| Formula | Space group | Case | Functional | Remark | Result |
|---|---|---|---|---|---|
| russellite bismuth tungsten oxide | - | (110) surface plane | band alignment in G0W0 (on r2SCAN's bands) | - | ionisation energy by G0W0 7.27 eV; electron affinity by G0W0 at the most stable face 3.61 eV |
| GaCd₃AgS₅ | P1 | (021) surface plane | band alignment in G0W0 (on r2SCAN's bands) | a learned potential puts a cut that couldn't be used 0.07 J/m² lower | ionisation energy by G0W0 7.04 eV; electron affinity by G0W0 at the most stable face 4.74 eV |
| Sn₆SiO₈ | F4̄3m | (110) surface plane | band alignment in G0W0 (on r2SCAN's bands) | the crystal distorts in a learned potential | ionisation energy by G0W0 5.65 eV; electron affinity by G0W0 2.93 eV; barrier for holes from rutile TiO2 by G0W0 -2.53 eV; limiting barrier from rutile TiO2 by G0W0 -2.53 eV; barrier for electrons from rutile TiO2 by G0W0 at the most stable face 1.85 eV |
| CdZn2S3 | Cc | (010) surface | band alignment in G0W0 (on r2SCAN's bands) | - | ionisation energy by G0W0 7.22 eV; electron affinity by G0W0 at the most stable face 4.07 eV |
| Cs₂SiAs₂ | Ibam | (010) surface plane | band alignment in G0W0 (on r2SCAN's bands) | about 0.5 eV less on a face of like energy | ionisation energy by G0W0 2.98 eV; electron affinity by G0W0 at the most stable face 0.72 eV |
| BeTe | F-43m | (110) surface | band alignment in G0W0 (on r2SCAN's bands) | - | ionisation energy by G0W0 6.40 eV; electron affinity by G0W0 3.17 eV |
| Cd(C₄H₄N₂)(SCN)₂ | C2/m | (100) surface plane | band alignment in G0W0 (on r2SCAN's bands) | - | ionisation energy by G0W0 7.83 eV; electron affinity by G0W0 at the most stable face 3.17 eV |
| KNaSiF6 | Pnma | (001) surface | band alignment in G0W0 (on r2SCAN's bands) | the crystal distorts in a learned potential | ionisation energy by G0W0 11.56 eV; electron affinity by G0W0 at the most stable face -1.35 eV |
| MoSb2O6 | C2/m | (001) surface | band alignment in G0W0 (on r2SCAN's bands) | the crystal distorts in a learned potential | ionisation energy by G0W0 7.48 eV; electron affinity by G0W0 at the most stable face 4.42 eV |
| zinc-blende magnesium telluride | - | (110) surface plane | band alignment in G0W0 (on r2SCAN's bands) | - | ionisation energy by G0W0 7.25 eV; electron affinity by G0W0 3.08 eV; barrier for holes from rutile TiO2 by G0W0 -0.93 eV; limiting barrier from rutile TiO2 by G0W0 -0.93 eV; barrier for electrons from rutile TiO2 by G0W0 at the most stable face 1.70 eV |
| Zn₂MgS₃ | Cmc2₁ | (100) surface plane | band alignment in G0W0 (on r2SCAN's bands) | - | ionisation energy by G0W0 7.77 eV |
| chalcopyrite magnesium germanium diarsenide | - | (110) surface plane | band alignment in G0W0 (on r2SCAN's bands) | - | ionisation energy by G0W0 5.82 eV; electron affinity by G0W0 at the most stable face 4.23 eV |